Simulation summary

HfZrAuAg [P4mm], (110) face, 7.3 Å film by PET-OMAD-S (machine-learned potential) → surface energy 1.61 J/m²
La5B2N4O2 [P-1], S_O center, 1 in 4 by HSE06 → density of states within about 0.4 eV of the Fermi level 0.194 states/eV per atom
ordered In0.4Al0.6N [C2], (100) face, 7.3 Å film by r²SCAN+D3(BJ) → calculated band gap 0.65 eV
CeSn [P63/mmc], (10-10) face, 3.8 Å film by PBEsol → work function 3.88 eV
CaMo2O4 [Imma] by PBEsol+SOC → largest spin moment on one atom 1.706 μB, largest orbital moment on one atom, in size 0.052 μB
HfRhSn [P-62c] by r2SCAN → density of states within about 0.4 eV of the Fermi level 0.323 states/eV per atom
TaTiWMo5 [P42/mmc] by MACE-MPA-0 (machine-learned potential) → shear modulus (Hill average) 99.14 GPa, Young's modulus (Hill average) 265.7 GPa, elastic constant C11 482.9 GPa, elastic constant C12 174.2 GPa, elastic constant C13 175.6 GPa, elastic constant C33 473.2 GPa
Ga5Al3As4Sb4 [Cm] by r²SCAN+SOC (remark: doubtful: it includes the strain energy of another functional's geometry) → formation energy -0.35 eV per atom
ordered MoS1.5Se0.5 [Pmc21], free-standing 2D crystal, 1 layer by HSE06+D3 → calculated smallest direct gap 2.236 eV
V4MoRh5 [P4/mmm], Ti_V center (site 1 of 2), 12.5% Ti by HSE06 → density of states within about 0.4 eV of the Fermi level 0.782 states/eV per atom
Zn2Cr3GaSe8 [R-3m], neutral Se vacancy (next to 3 Cr and 1 Zn), 28-atom cell by PBE0 (remark: not the ground state; doubtful: the moment doesn't fit the electron count, so bands are partly filled on this k-mesh) → calculated widest gap near the Fermi level 0.293 eV, calculated gap between filled and empty levels 0.000 eV, net spin moment of the cell 19.75 μB, largest spin moment on one atom 3.529 μB
UPO4Cl [Cmcm] by PBEsol (remark: without LO-TO splitting) → highest zone-center phonon 1039 cm⁻¹
TiAl3 [I4/mmm], Re_Ti center (site 1 of 2), 12.5% Re by PBEsol → density of states within about 0.4 eV of the Fermi level 0.446 states/eV per atom
HfMoGe [P31m], Hf_Mo⁰ center, 27-atom cell, from the pure elements by PET-OMat-S (machine-learned potential) → formation energy -0.06 eV
RbTlAu2I4 [I222], (010) face, 12.8 Å film by LDA → electron affinity 3.48 eV
RuNiGaAl [Pmmm] by LDA → density of states within about 0.4 eV of the Fermi level 0.336 states/eV per atom
YPt2In [P21/m], (010) surface, 10.9 Å film by r2SCAN (remark: doubtful) → density of states within about 0.2 eV of the Fermi level 0.485 states/eV per atom
ilmenite ZnSnO3, Co_Zn center, 1 in 8 by TM → net spin moment of the cell 3 μB, largest spin moment on one atom 2.643 μB
BaPtZnIn [R3m] by r2SCAN → density of states within about 0.2 eV of the Fermi level 0.435 states/eV per atom, mean Fermi velocity 5.106 10⁵ m/s
Ti3Nb2Al2C3 [R-3m], V_C⁰ center (next to 3 Nb and 3 Ti), 40-atom cell by r2SCAN → mean outward shift of the defect site's first shell of neighbours 0.059 Å, largest shift of a host atom 0.082 Å
K2HgCl4 [C2/m] by PBEsol → elastic Debye temperature 168.7 K
AgIn3As2S2 [P-4m2] by HSE06 → calculated widest gap near the Fermi level 0.677 eV, calculated gap between filled and empty levels 0.677 eV
Pd5Ag4 [I4/mmm] by HSE06 → density of states within about 0.2 eV of the Fermi level 0.365 states/eV per atom
PtNi3Si4 [P21/m], (010) face, 8.5 Å film by HSE06 → calculated band gap 0.00 eV